compound; case; theory; remark; solute binding energy relative to a substitutional site in bulk Mo, negative if bound [eV]
Ar at the Σ17 (530)[001] symmetrical tilt grain boundary in body-centred cubic Mo; substituted for the most compressed Mo atom, one solute atom per 0.87 nm² of grain boundary; r²SCAN; this method missed its lab check; -1.25